Calculated properties

r²SCAN with the coupling to phonons run on Y3SnN2 in P6_3/mmc, No. 194 finished: electronic heat capacity coefficient γel (r2SCAN functional) = 3.51 mJ/(mol K²)
r²SCAN with the coupling to phonons run on ErTl in Pm-3m, No. 221 finished: electronic heat capacity coefficient γel (r2SCAN functional) = 4.75 mJ/(mol K²)
r²SCAN with the coupling to phonons run on BaPtGa in P2_13, No. 198 finished: electronic heat capacity coefficient γel (r2SCAN functional) = 6.27 mJ/(mol K²)
r²SCAN with the coupling to phonons run on Sc5Tc2C7 in Cmmm, No. 65 finished: electronic heat capacity coefficient γel (r2SCAN functional) = 7.68 mJ/(mol K²)
r²SCAN with the coupling to phonons run on Nb2VC2 in R-3m, No. 166 finished: electronic heat capacity coefficient γel (r2SCAN functional) = 5.63 mJ/(mol K²)
r²SCAN with the coupling to phonons run on MgZr5N6 in C2/m, No. 12 finished: electronic heat capacity coefficient γel (r2SCAN functional) = 11.96 mJ/(mol K²)
r²SCAN with the coupling to phonons run on ErNiSn in Pnma, No. 62 finished: electronic heat capacity coefficient γel (r2SCAN functional) = 5.00 mJ/(mol K²)
r²SCAN with the coupling to phonons run on titanium diarsenide in Pnnm, No. 58 finished: electronic heat capacity coefficient γel (r2SCAN functional) = 1.27 mJ/(mol K²)